According to r2SCAN meta-GGA, B1 CsF (uniaxial [001] strain of +0.8%) has an electron effective mass of 0.42 electron masses.
At the LAK level, Si7C (Pmm2) (uniaxial [100] strain of -2.4%) shows an energy relative to the unstrained cell of 6.763 meV/atom and a uniaxial stress, positive in tension of -5.042 GPa.
According to GGA-PBEsol, In3BN2As2 (Cm) (in the unit cell of Ga3BN2As2) has a lowest optical phonon at the zone centre (negative if imaginary) of -96.35 cm⁻¹.
At the HISS level, Na2CsNbO4 (I-42m) ((001) plane strained biaxially by -2%) shows a calculated smallest direct gap of 6.272 eV, an energy relative to the unstrained cell of 4.145 meV/atom and a mean in-plane stress, positive in tension of -1.862 GPa.